Simulation summary

Compound, Symmetry, System, Method, Result
CaCu4P2, R-3m, +0.5% biaxial strain in the (0001) plane, PET-OMAD-S (machine-learned potential), lowest optical phonon at the zone centre (negative if imaginary) 88.78 cm⁻¹
orthorhombic AlGaSrTe₄, I222, -, DFT (PBEsol), mean electron effective mass 0.23 electron masses